Computed values

[RPBE//rev-vdW-DF2] surface step CCH2CH2CH(O)CHC* + O* → CCH2CHCH(O)CHC* + OH* on the (0001) face of ruthenium: transition-state energy relative to the separately adsorbed reactants = 2.26 eV
[optB88-vdW//rev-vdW-DF2] surface step (CH3)3CNH2* + O* → CH3C(CH2)(CH3)NH2* + OH* on the (110) face of molybdenum (remark: the same calculation in rev-vdW-DF2 missed its lab check): transition-state energy relative to the separately adsorbed reactants = 1.56 eV